Computed values

Calculations on Ba₆Sb₃O₂ in I4/mmm, tetragonal with r2SCAN+rVV10 yield a ratio of absorption cross-section to particle volume for a small sphere suspended in water at wavelengths of 400 to 700 nm of 7.5 μm²/μm³ and a ratio of absorption cross-section to particle volume for a small sphere suspended in water at wavelengths of 700 to 1350 nm of 3.7 μm²/μm³. With r²SCAN, we obtain for Ni₆Ge₂As in P-62m, hexagonal a ratio of absorption cross-section to particle volume for a small sphere suspended in water at wavelengths of 400 to 700 nm of 18 μm²/μm³ and a ratio of absorption cross-section to particle volume for a small sphere suspended in water at wavelengths of 700 to 1350 nm of 3.7 μm²/μm³. With r2SCAN+rVV10, we obtain for SrCa₂AgN in P4/mmm, tetragonal a ratio of absorption cross-section to particle volume for a small sphere suspended in water at wavelengths of 400 to 700 nm of 16 μm²/μm³ and a ratio of absorption cross-section to particle volume for a small sphere suspended in water at wavelengths of 700 to 1350 nm of 25 μm²/μm³. Calculations on ScHfPt4In2 in P-6m2 with r²SCAN yield a ratio of absorption cross-section to particle volume for a small sphere suspended in water at wavelengths of 400 to 700 nm of 14 μm²/μm³ and a ratio of absorption cross-section to particle volume for a small sphere suspended in water at wavelengths of 700 to 1350 nm of 7.7 μm²/μm³. With r²SCAN, we obtain for CaAu₉Bi₂ in R-3m, rhombohedral a ratio of absorption cross-section to particle volume for a small sphere suspended in water at wavelengths of 400 to 700 nm of 15 μm²/μm³ and a ratio of absorption cross-section to particle volume for a small sphere suspended in water at wavelengths of 700 to 1350 nm of 5.0 μm²/μm³. Calculations on NaCeRhH₆ in F-43m, cubic with r²SCAN yield a ratio of absorption cross-section to particle volume for a small sphere suspended in water at wavelengths of 400 to 700 nm of 15 μm²/μm³ and a ratio of absorption cross-section to particle volume for a small sphere suspended in water at wavelengths of 700 to 1350 nm of 18 μm²/μm³. Calculations on Ca₄RhPd in C2/c, monoclinic with r²SCAN yield a ratio of absorption cross-section to particle volume for a small sphere suspended in water at wavelengths of 400 to 700 nm of 32 μm²/μm³ and a ratio of absorption cross-section to particle volume for a small sphere suspended in water at wavelengths of 700 to 1350 nm of 7.2 μm²/μm³. Calculations on Ti5RuPd4 in P4/mmm with r²SCAN yield a ratio of absorption cross-section to particle volume for a small sphere suspended in water at wavelengths of 400 to 700 nm of 15 μm²/μm³ and a ratio of absorption cross-section to particle volume for a small sphere suspended in water at wavelengths of 700 to 1350 nm of 6.3 μm²/μm³. Calculations on BaAu₂P in I-4m2, tetragonal with r2SCAN+rVV10 yield a ratio of absorption cross-section to particle volume for a small sphere suspended in water at wavelengths of 400 to 700 nm of 7.6 μm²/μm³ and a ratio of absorption cross-section to particle volume for a small sphere suspended in water at wavelengths of 700 to 1350 nm of 8.7 μm²/μm³. With r2SCAN+rVV10, we obtain for In5Ga2Bi5 in C2/m a ratio of absorption cross-section to particle volume for a small sphere suspended in water at wavelengths of 400 to 700 nm of 10 μm²/μm³ and a ratio of absorption cross-section to particle volume for a small sphere suspended in water at wavelengths of 700 to 1350 nm of 2.1 μm²/μm³. Calculations on CaLaZnSi3 in Fmmm with r²SCAN yield a ratio of absorption cross-section to particle volume for a small sphere suspended in water at wavelengths of 400 to 700 nm of 14 μm²/μm³ and a ratio of absorption cross-section to particle volume for a small sphere suspended in water at wavelengths of 700 to 1350 nm of 7.7 μm²/μm³. With r²SCAN, we obtain for YMg₇Ni₅ in Imm2, orthorhombic a ratio of absorption cross-section to particle volume for a small sphere suspended in water at wavelengths of 400 to 700 nm of 18 μm²/μm³ and a ratio of absorption cross-section to particle volume for a small sphere suspended in water at wavelengths of 700 to 1350 nm of 5.0 μm²/μm³.